First-principles data

Crystal; Symmetry; Theory; ħω_p [eV]; Root-mean-square Fermi velocity [×10⁵ m/s]; Product of resistivity and mean free path [×10⁻¹⁶ Ω m²]; Minimum plasma energy ħω_p [eV]; Highest plasma frequency ωp in any direction [eV]; Product of resistivity and electron mean free path along the most favourable axis [×10⁻¹⁶ Ω m²]
Al8Zr3Y; R3m; r²SCAN; 2.07; 2.56; 33.4; 2.07; 2.08; 33.0